DFT (PBEsol) predicts that the (110) surface of B1 BaS (film thickness 15.7 Å) has an electron affinity of 2.2 eV. Experimentally, BaS (cubic, Fm-3m) has an electron affinity of 0.84 eV (800 K). DFT (r2SCAN) gives W₃NbS₈ [P6̄m2] (remark: doubtful) a density of states within about 0.4 eV of the Fermi level of 0.180 states/eV per atom. DFT (PBE) predicts that the (110) surface of InBTeF₄ [F4̄3m] (film thickness 10.9 Å) (remark: doubtful: the cells may differ in a second way, such as a distortion that only some of them made, so their differences needn't come from the stated change) has an ionization potential of 7.6 eV. r²SCAN+rVV10 gives InScYN₃ [I4mm] (remark: doubtful) a mean electron mass of 0.33 electron masses. DFT (LDA) gives Ga₅PAs₄ [R3m] a calculated widest gap near the Fermi level of 0.617 eV and a calculated gap between filled and empty levels of 0.617 eV. Experiment gives GaP0.2As0.8 (alloy, F-43m) a band gap of 1.67 eV (polycrystal, 1e+17 carriers per cm³, 300 K, direct, electroreflectance). HSE06@PBE gives WO3 [Pm-3m] a calculated band gap of 2.2 eV. Experiment gives WO3 (P21/c) a band gap of 2.6 eV (n-type). DFT (PBEsol) predicts that Ta₅ZrC₆ [P3̄m1] has a lattice constant a of 3.166 Å and a lattice constant c of 15.52 Å. MACE-MPA-0 (machine-learned potential) predicts that Co2Cu [P-3m1] (remark: without LO-TO splitting) has a top optical phonon of 247 cm⁻¹. optB86b-vdW gives the (110) surface of fluorite CdF2 [Fm-3m] (11.2 Å film) an ionization potential of 7.4 eV. Measurements on CdF2 (Fm-3m) find an ionisation energy of 11.7 eV (photoemission threshold, UPS). HSE06@PBE gives the (110) surface of Zn₃SO₂ [Cmc2₁] (film thickness 5.1 Å) a calculated band gap of 3.4 eV. LAK predicts that the (112̄0) surface of CdGeO₃ [R3̄c] (film thickness 10.6 Å) (remark: doubtful: it includes the strain energy of another functional's geometry) has a surface energy of 0.8 J/m². DFT (PBEsol) gives a F-on-O substitution (next to 1 Si and 2 Ti) in TiSiO₄ [Cmmm] (12.5% F doping) a lattice constant a of 6.447 Å, a lattice constant b of 6.286 Å, a lattice constant c of 2.756 Å, a mean distance from the doped site to its 3 nearest neighbours of 2.051 Å and a change in volume per atom of 2.212 %. rev-vdW-DF2 gives the (100) surface of VMnO₄ [Cmmm] (film thickness 12.6 Å) a work function of 6.5 eV. DFT (LDA) predicts that the (110) surface of CSi₄ [C2/m] (film thickness 9.5 Å) has a density of states within about 0.2 eV of the Fermi level of 0.253 states/eV per atom. SevenNet-l3i5 (machine-learned potential) predicts that neutral antisite Ge on the Zr sublattice (site 2 of 2) in Zr₂GeSiO₈ [I4̄] (relative to the pure elements, supercell of 24 atoms) has a defect formation energy of 8.0 eV. DFT (PBEsol) gives the (110) surface of AlPt [P4/mmm] (film thickness 13.5 Å) a density of states within about 0.2 eV of the Fermi level of 0.319 states/eV per atom. PBE+D3(BJ) gives TaW3S8 [P-6m2] a density of states within about 0.4 eV of the Fermi level of 0.174 states/eV per atom. PET-MAD-S 1.6 (machine-learned potential) predicts that the (110) surface of fluorite SrF₂ [Fm3̄m] (film thickness 6.0 Å) has a surface energy of 0.7 J/m². Experiment gives SrF2 (fluorite, Fm-3m) a surface energy of 0.356 J/m² (controlled cleavage). DFT (PBEsol) predicts that Nb₂Ta₂Sr₅O₁₅ [P3̄m1] has an elastic constant C33 of 199.5 GPa, an elastic constant C44 of 31.30 GPa and a highest zone-centre vibration of the computed cell of 882.6 cm⁻¹. r²SCAN+SOC gives the (001) surface of Ta₂HfC₃ [I4/mmm] (film thickness 13.5 Å) a work function of 3.6 eV. DFT (PBE) predicts that InNi₄Sb [P6̄m2] has an energy of formation of -0.1 eV per atom. DFT (PBEsol) predicts that a (110) film of Ni2ZnGa (about 8 Å thick, with Pb for the outermost Ga) has a mean distance to the nearest neighbour of 2.439 Å, a height between the outermost atoms of 7.769 Å and a distance from a replaced site to the nearest atom of the rest of the film of 2.697 Å. EAM (force field) predicts that the (110) surface of fcc Fe (film thickness 9.9 Å) has a surface energy of 2.4 J/m². Experiment gives Fe (γ, Fm-3m) a mean surface energy of 2.15 J/m² (high temperature, near melting point). DFT (PBE) predicts that neutral antisite In on the Al sublattice (4-fold site) in AlInO₃ [P1] (relative to the pure elements, supercell of 30 atoms) has a defect formation energy of 3.6 eV.